We ran r²SCAN+rVV10 on CaSe (F-43m) and found that its shear modulus is 5 GPa and its Young's modulus is 15 GPa.
When Pd5ZnSe (P4/mmm) is calculated with r2SCAN, the shear modulus is 52 GPa and the Young's modulus is 140 GPa.